Simulation summary

fluorite CaF₂ / PBEsol / lowest zone-center optical phonon frequency (negative if imaginary): 250.3 cm⁻¹ / direction-averaged optical dielectric constant: 2.316; vs observed: electronic permittivity = 2.044 (fluorite, 200 K)
TlGaPAs (Pmm2), +2% [001] uniaxial strain / PBEsol / strain energy: 1.822 meV/atom / uniaxial normal stress (compression negative): 1.236 GPa
WNbS3Te (P3m1), +1.6% biaxial strain in the (0001) plane / PBE+D3(BJ) / lattice parameter a: 3.282 Å / cell parameter along the c axis: 12.61 Å / theoretical density: 7.069 g cm⁻³ / average nearest-neighbor distance: 2.494 Å / minimum first-shell distance around W: 2.436 Å / distance from tungsten to the furthest atom in its first coordination sphere: 2.437 Å
MgSc2C2 (P-6m2) / AM05 / volume: 15.4 Å3/atom